DFT results

r²SCAN run on Ag1 Fe8 (I4/mmm), in the ferromagnetic phase finished: formation energy = 0.12 eV/atom